First-principles data

Q: What does SOGGA give for Fe9Se7S (space group F-43m, #216) (remark: doubtful: it includes the strain energy of another functional's geometry)?
A: The ΔE_mix vs. Fm-3m Fe9Se8 and Fm-3m Fe9S8 is 10.97 meV per atom.

Q: What does DFT-r2SCAN give for TeSe(001) surface (space group P212121, #19) (11.0 Å thick film) (remark: doubtful)?
A: The work function Φ is 4.93 eV.

Task: estimate the DFT-r2SCAN result for a neutral O interstitial in Hg2Zn4SeTe5 (space group P3m1) (36-atom cell, from the pure elements).
Answer: formation enthalpy -0.37 eV

Q: What does DFT-r2SCAN give for W_V in wolframite-type indium vanadate (site fraction 1/4)?
A: The total spin moment per cell is 1 μ_B and the maximum spin magnetic moment on a single atom is 0.384 μ_B.

Q: What does DFT-r2SCAN give for Be_Cu in Cu (copper) (Be doping level: 1.85%)?
A: The density of states within about 0.4 eV of the Fermi energy is 0.284 states/eV per atom.

Task: estimate the DFT-r2SCAN result for CaPtCuGa2(100) surface (space group I-4m2, #119) (8.2 Å thick film).
Answer: surface energy 1.00 J m⁻²

Q: What does r²SCAN+rVV10 give for neutral V_Cu (next to 4 Al, 6 Cu and 2 Ti) in TiCu2Al (space group P2/m, #10) (36-atom supercell, referenced to the pure elements) (remark: doubtful: it includes the strain energy of another functional's geometry)?
A: The formation enthalpy is 0.64 eV.

Q: What does B3PW91 give for Na substituting for V (site 2 of 4) in SrV4O10 (space group P-1) (1 in 8)?
A: The theoretical energy of the lowest unoccupied state relative to the highest occupied state is 2.149 eV, the total spin moment per cell is 2 μ_B and the maximum spin magnetic moment on a single atom is 0.866 μ_B.